formula  symmetry  case  theory  result
rhombohedral Li2NbO6Ta  R3, No. 146  Pb on the Ta site (Pb_Ta)  the study of a defect (r²SCAN, against HSE06's band edges, with one trapped carrier's self-interaction removed)  mid-gap defect formation energy in the most favourable chemical-potential limit 1.71 eV
rhombohedral tricalcium uranate (Ca3UO6)  R-3, No. 148  -  HSE06  theoretical E_g 4.2 eV
hexagonal La2O3  P-3m1  (01-11) surface  the study of adsorption in HSE06+D4 (starting from r²SCAN's structures)  adsorption energy E_ads of OH calculated using HSE06 with the D4 dispersion correction 1.13 eV
Au8Sc7AlS16  R-3m  no spin  r²SCANh  ΔH_f -1.4 eV per atom